Ti3VAl2C2 in P3m1 | r²SCAN | E above hull: 17 meV per atom
MgIn6Sn2 in P-3m1 | r²SCAN | E above hull: 92 meV per atom